Calculated properties

Q: What does HSE06 + transition-state theory with a kT/h prefactor give for a Ge dangling-bond centre with two Ge and one Si neighbours near the interface of SiO2 and relaxed Si0.25Ge0.75(001) (0.5 Å into the Si0.25Ge0.75 from interface 2, total charge +1, reaction: Ge-H + H in a bond of the channel → bare Ge + H2) (remark: one path at one site in one model; this method missed its lab check)?
A: The log10(k_forward [s⁻¹]), ZPE included, at 125 °C is -3.8, the log10(k_forward [s⁻¹]), ZPE included, at 400 °C is 3.3, the log10 of the ZPE-corrected reverse rate constant in s⁻¹ at 125 °C is 4.8 and the log10 of the ZPE-corrected reverse rate constant in s⁻¹ at 400 °C is 8.3.

Q: What does B2GP-PLYP-D3(BJ)//ωB97X-D3(BJ) give for the gas-phase dissociative ionization e⁻ + Ru(CO)3(CNMe) → Ru(CO)2(CNMe) + CO⁺ + 2 e⁻ (CNMe: methyl isocyanide) (remark: not checked against measurements)?
A: The Eth (thermochemical, 0 K) is 15.90 eV.

Task: estimate the r2SCAN+rVV10 result for the reaction Si-H + H2O → Si-OH + H2 of one molecule with one Si-H bond in amorphous Si40C44H60 (SiC:H, [H] = 42 at.%) (at one 1.48 Å bond picked as typical, with the attacked Si bonded to H at 1.48, C at 1.85, C at 1.87 and C at 1.89 Å, and the leaving H to 1 Si, before the molecule comes) (remark: the glass is a bond-switching model).
Answer: QTAIM charge of the attacked Si center 2.75 e and Bader charge of the leaving hydrogen -0.66 e

Task: estimate the DFT (r2SCAN) result for an O atom (bonded to 1 In and 3 Zn; 3.86 Å from the defect) at an O vacancy holding one H (charge +1; as H on metal; the missing O was bonded to 1 Ga and 3 Zn; nearest metals Ga at 1.9 Å, Zn at 2.1 Å, Zn at 2.7 Å, Zn at 3.3 Å and Zn at 3.4 Å) in low-density non-crystalline InGaZnO4 (mass density 5.53 g/cm³) (remark: not checked against measurements; a learned potential made the glass; without the cell's charged background, about 0.2 eV higher per unit of positive charge; with the core hole its sign may differ).
Answer: initial-state O 1s core-level shift (CLS) from the mean O binding energy in the defect-free film 0.46 eV and initial-state contribution to the O 1s binding energy shift, referenced to the same atom with no defect present 0.05 eV

Q: What does r2SCAN+rVV10 give for a surface O atom (bonded to 2 Hf, and to Zn of the adsorbate; 0.7 Å below the adsorbate-free surface's top heavy atom) beside the adsorbed product of the step O-H* + ZnEt2 → O-ZnEt* + C2H6 on hydroxyl-covered monoclinic HfO2(-111) with OH densities of 2.3 nm⁻² (terminal) and 2.3 nm⁻² (bridging) (areal coverage of 0.76 per square nanometer) (remark: the product may have lower forms)?
A: The shortest O–Hf bond length is 2.06 Å, the d_max(O–Hf) is 2.10 Å and the O–Zn bond length to the adsorbate is 1.88 Å.

Q: What does DFT-PBEsol give for grain-boundary N in bcc W, S3 (112)[1-10] symmetric tilt boundary (1 solute atom per 0.74 nm²) (remark: the same calculation in r2SCAN missed its lab check)?
A: The impurity segregation energy at the preferred site with respect to an interstitial position in bulk W (negative = exothermic) is -1.82 eV.

Task: estimate the DFT (r2SCAN) result for an O atom (bonded to 1 Ga and 3 Zn at 1.84 to 2.12 Å) in amorphous Ga-Zn mixed oxide with a molar Ga-to-Zn ratio of 1:1 (sample 2, generated by quenching, no defect introduced) (remark: such values missed their lab check; a learned potential made the glass).
Answer: ¹⁷O quadrupole coupling C_Q (eQV_zz/h) -3.80 MHz and electric field gradient asymmetry parameter 0.63

Task: estimate the PBEsol on HSE06 geometries result for a Ge_N center in hexagonal gallium nitride (charge 0, spin 1/2, about C1 symmetry, nucleus: Ga with 3 N at 1.93 to 1.96 Å and 1 Ge at 2.26 Å, 2.26 Å from the atom with the most spin) (remark: the isotropic part lacks core polarization).
Answer: isotropic hyperfine parameter a(⁶⁹Ga) 27.8 MHz and ⁶⁹Ga anisotropic hyperfine parameter b (A∥ = a + 2b) 14.2 MHz

Q: What does ωB97M-V/SMD//B3LYP-D4 with 12 explicit outer waters give for [VF2(H2O)4]⁰(aq) (octahedrally coordinated, quartet spin state)?
A: The total IAO charge on the outer water molecules is 0.05 e.

Task: estimate the PBEsol (partly with r2SCAN force constants) + T-matrix and Boltzmann transport result for a F_O center in alpha-beryllium oxide (charge state +1, free-carrier scattering neglected, defect concentration 1 × 10²⁰ cm⁻³, directionally averaged) (remark: the same calculation in r2SCAN missed its lab check on dopants that give free carriers; the defect's scattering is probably a little low).
Answer: lattice thermal conductivity at 300 K with defect scattering from force-constant changes only 258 W/m·K

Q: What does rev-vdW-DF2 give for one Mg atom on free-standing monolayer 1H-TaS2 with one S vacancy in the upper face (where it lands from below)?
A: The net Bader charge of Mg is 1.49 e, the Hirshfeld atomic spin moment, Mg is 0.00 μ_B, the total spin magnetic moment is 0 μ_B and the minimum Mg–S separation is 2.39 Å.

Task: estimate the r2SCAN+rVV10 result for polar orthorhombic (Pca21) ZrO2 with Al on 6.25% of the cation sites and compensating vacancies on 1.56% of the O sites ((001) film at 0% biaxial strain, one quasi-random Zr30Al2O63 cell).
Answer: effective number of nearest neighbors of Al 5.0, average bond length of Al 1.894 Å, effective number of nearest neighbors of Zr 6.5, average bond length of Zr 2.137 Å, effective number of nearest neighbors of O 3.2 and average bond length of O 2.118 Å

Task: estimate the hybrid DFT (HSE06) result for O vacancy with added H near the amorphous SiO2/amorphous InGaZnO4 interface (model 2) (in the amorphous SiO2, 1.7 Å away from interface 1) (remark: one site in one model; the passivant doesn't stay bonded at the defect).
Answer: net spin moment, q = +3 0.00 μ_B, closest-neighbor bond length of the H atom, to O, charge state +3 0.973 Å and net atomic charge on the H atom from IAO population analysis, charge state +3 0.40 e

Task: estimate the r2SCAN+rVV10 result for perovskite SrTiO3 with 4 Ca for Sr in 8 formula units (one quasi-random cell, (001) film clamped to the lattice of SrMoO3, space group Pm) (remark: not checked against measurements; for one orientation of the dopants).
Answer: ⟨σ∥⟩ (tension positive) 4.4 GPa and epitaxial strain (biaxial, positive if tensile) 2.42 %

Q: What does LAK on r2SCAN geometries give for a Zn atom (bonded to 4 O; 2.75 Å from the defect) at interstitial H (charge +1; as a hydroxyl; nearest metals Ga at 2.3 Å, Zn at 2.4 Å, Zn at 2.7 Å, Zn at 2.7 Å and Ga at 3.2 Å) in amorphous In-Ga-Zn oxide (In:Ga:Zn = 1:3:2) (remark: such values missed their lab check; a learned potential made the glass)?
A: The ⁶⁷Zn NQCC (C_Q) is 46.1 MHz.

Task: estimate the DFT (r2SCAN) result for interstitial O at the coincidence interface of tetragonal WSi2(110) with N-terminated TiN(111) (one solute atom per 0.71 nm², matched at 4:9 surface cells, rotated by 0.2°, TiN strained by 1.2% and 0.4%) (remark: not checked against measurements; an idealized interface, with no sites tried inside the TiN).
Answer: free-surface segregation energy from an interstitial site in bulk WSi2 (negative if bound), solute on the TiN fracture surface -2.14 eV

Task: estimate the transition-state theory on rev-vdW-DF2//r2SCAN+rVV10 result for the reaction SiH4 → SiH3* + H* on bare Ru(0001) (1.01 nm² cell, gas at 10 Pa) (remark: this method missed its lab check on sticking probabilities; a lower, reacted state exists; an upper limit; no saddle was found; other bonds change too).
Answer: common logarithm of the net per-site reaction rate in s⁻¹ at 150 °C, competition from other reactions ignored 4.7, common logarithm of the net per-site reaction rate in s⁻¹ at 250 °C, competition from other reactions ignored 4.6, common logarithm of the net per-site reaction rate in s⁻¹ at 350 °C, competition from other reactions ignored 4.6 and common logarithm of the net per-site reaction rate in s⁻¹ at 450 °C, competition from other reactions ignored 4.5

Task: estimate the r2SCAN+rVV10 result for the band of the antisymmetric C-H stretch of CH2 bonded to C and N (mixed with the symmetric C-H stretch of CH3 bonded to C; the higher in wavenumber of 2 such; one mode per cell) at the reacting site after the step O-H* + Hf(NEtMe)4 → O-Hf(NEtMe)3* + HNEtMe on low-cristobalite SiO2(101) (single-silanol coverage: 4.9 nm⁻²) (slab model with a cell area of 1.6 nm²) (remark: the product may have lower forms).
Answer: avg. bond length (stretching bonds) 1.098 Å, bond-projected interatomic force constant in Cartesian coordinates 28.2 eV/Å² and relative contribution of the named vibration to the band 49 %

Q: What does DFT (r2SCAN) give for interstitial H in amorphous In-Ga-Zn oxide (In:Ga:Zn = 1:1:2) (charge +1, as a hydroxyl whose O is bonded to Ga at 2.07 Å, In at 2.12 Å, with the next O 2.0 Å from H) (remark: a learned potential made the glass; this method's wavenumbers just missed their lab check)?
A: The ω(O-H), harmonic stretch is 3482 cm-1, the oxygen–hydrogen bond length is 0.979 Å and the H Bader charge is 0.59 e.

Q: What does r2SCAN+rVV10 give for a freestanding (001)-oriented monoclinic ZrO2 (P21/c) thin film with a thickness of 6 cation layers (p(2×1) cell, clean slab) (remark: not checked against measurements)?
A: The surface energy per unit area (mean of both faces) is 1.81 J m-2, the excess energy over the monoclinic bulk crystal (space group P21/c) is 505.1 meV per cation and the unsigned vacuum potential jump ΔV_vac between opposite faces is 0.00 eV.

Q: What does transition-state theory on rev-vdW-DF2//r2SCAN+rVV10 give for the reaction O-H* + SiMe3(NMe2) → O-SiMe3* + HNMe2 (SiMe3(NMe2) = (dimethylamino)trimethylsilane) on hydroxylated hexagonal La2O3(0001), with 10.0 OH per nm² (1.20 nm² cell, gas at 10 Pa) (remark: this method missed its lab check on sticking probabilities; the slab has a lower form; the surface has many forms, and lower ones may exist)?
A: The common logarithm of the net per-site reaction rate in s⁻¹ at 150 °C, competition from other reactions ignored is -8.3, the common logarithm of the net per-site reaction rate in s⁻¹ at 250 °C, competition from other reactions ignored is -7.3, the common logarithm of the net per-site reaction rate in s⁻¹ at 350 °C, competition from other reactions ignored is -6.7 and the common logarithm of the net per-site reaction rate in s⁻¹ at 450 °C, competition from other reactions ignored is -6.2.

Q: What does DFT-PBEsol give for 5-atom antimony cluster on the (110) surface of tantalum (lowest-lying isomer found, unreacted with the support) (remark: the same calculation in r2SCAN+rVV10 missed its lab check)?
A: The binding energy per atom relative to isolated adatoms (positive = bound) is 0.05 eV, the reaction energy for cluster(N) → cluster(N−1) + isolated adatom, all adsorbed is 0.13 eV, the binding energy per atom relative to free atoms (positive = bound) is 4.86 eV and the fragmentation energy into adsorbed clusters of 3 and 2 atoms is 0.10 eV.

Task: estimate the B2GP-PLYP-D3(BJ)//ωB97X-D3(BJ) result for the gas-phase ion-pair formation e⁻ + Se(OH)(OEt) → Se(OH)⁻ + OEt⁺ (rearranged) + e⁻ (remark: not checked against measurements).
Answer: Eth (thermochemical, 0 K) 7.01 eV

Q: What does DFT (r2SCAN) give for an O atom (bonded to 2 Ga and 1 Zn; 3.71 Å from the defect) at an O vacancy holding two H (charge +2; as one H on metal and a hydroxyl; the missing O was bonded to 1 Ga and 3 Zn; nearest metals Ga at 1.7 Å, Zn at 2.0 Å, Zn at 2.1 Å, Zn at 2.4 Å and Ga at 3.3 Å) in amorphous indium gallium zinc oxide with an atomic ratio of In:Ga:Zn = 1:3:6 (remark: not checked against measurements; a learned potential made the glass; includes a lasting rearrangement of the glass; without the cell's charged background, about 0.2 eV higher per unit of positive charge; with the core hole its sign may differ)?
A: The initial-state O 1s core-level shift (CLS) from the mean O binding energy in the defect-free film is 0.34 eV and the initial-state contribution to the O 1s binding energy shift, referenced to the same atom with no defect present is 0.18 eV.

Task: estimate the rev-vdW-DF2//r2SCAN+rVV10 result for the reaction Mo(CO)6 → Mo(CO)5* + CO* (dissociative adsorption) on pristine Al(111) surface (1.10 nm² simulation cell) (remark: r2SCAN+rVV10 missed its lab check on barriers).
Answer: energy barrier measured from the adsorbed state 0.67 eV, transition-state energy relative to the separated reactants 0.34 eV, reverse activation barrier Ea(rev) 0.93 eV and energetic span δE, max(Ej − Ei) with state j after state i 0.67 eV

Task: estimate the DFT-PBEsol result for the Rh2Si-terminated MnP-type RhSi(101) / 4 atomic planes of hcp Ru(0001) / Rh2Si-terminated MnP-type RhSi(101) junction (listed from the bottom up, matched at 3:12:3 surface cells, strained by up to 2.8%, close-packed rows parallel, the two leads twinned) (remark: the same calculation in r2SCAN missed its lab check; an idealized interface).
Answer: Wa(Ru/top RhSi) 4.00 J m-2

Task: estimate the DFT (r2SCAN) result for the (O_i–O_i) defect complex in β-silicon nitride (P6_3/m) (charge -1, C1 symmetry, local vibrational mode: the only one, mainly a stretch of N-N).
Answer: ω_harm 1240 cm-1, harmonic vibrational frequency with the defect's ¹⁴N replaced by ¹⁵N 1217 cm-1 and harmonic wavenumber ν̃ with one nitrogen-14 atom 1.37 Å from the defect's nitrogen replaced by nitrogen-15 1224 cm-1

Q: What does r2SCAN ΔSCF give for an O atom (of a hydroxyl; neighbours Zn at 2.06 Å (which has 4 O), In at 2.23 Å (6 O), In at 2.31 Å (6 O); H at 0.980 Å; 0.98 Å from the defect) at interstitial H (charge +1; as a hydroxyl; nearest metals In at 2.6 Å, Zn at 2.6 Å, In at 2.7 Å, In at 3.1 Å and In at 3.2 Å) in amorphous In-Zn mixed oxide with a molar In-to-Zn ratio of 2:1 (remark: a learned potential made the glass; includes a lasting rearrangement of the glass; without the cell's charged background, about 0.2 eV higher per unit of positive charge)?
A: The ΔBE(O 1s) relative to the O mean in the defect-free film is 1.42 eV.

Q: What does r2SCAN+rVV10//rev-vdW-DF2 give for the loss of one H atom from adsorbed NH2 to the Al/Ni-terminated NiAl(110) surface, leaving NH* and H* (remark: not checked against measurements)?
A: The energy change of the surface reaction, each species adsorbed on its own is -0.35 eV.

Task: estimate the DFT (LDA) result for wurtzite AlN with Zn on 12.5% of the cation sites and Zr on 12.5% of the cation sites (stress-free, one quasi-random Al36Zn6Zr6N48 cell).
Answer: basal-plane static dielectric constant at fixed strain 9.82 and static dielectric tensor component ε33 at fixed strain 14.67

Q: What does rev-vdW-DF2 on r2SCAN+rVV10 geometries give for the reaction As-Se + H2O → As-OH + H-Se of one molecule with one As-Se bond in amorphous-phase As2Se3 (scission of a representative 2.43 Å bond, with 3 Se around the attacked arsenic and 2 As subtending 98° at the leaving selenium) (remark: the same calculation in r2SCAN+rVV10 missed its lab check on reaction energies; a learned potential made the glass)?
A: The ΔE_rxn (vs. free molecule + empty glass, negative = favourable) is 0.79 eV.

Task: estimate the r2SCAN + SOC result for ε1-copper germanide (Pmmn) (r2SCAN-optimized geometry with lattice parameters a < c < b).
Answer: specific Sharvin conductance, (001) plane 0.703 ×10¹⁵ S/m², specific Sharvin conductance, (100) plane 0.808 ×10¹⁵ S/m², specific Sharvin conductance, (010) plane 0.805 ×10¹⁵ S/m², specific Sharvin conductance, (110) plane 0.835 ×10¹⁵ S/m², specific Sharvin conductance, (101) plane 0.795 ×10¹⁵ S/m² and specific Sharvin conductance, (011) plane 0.746 ×10¹⁵ S/m²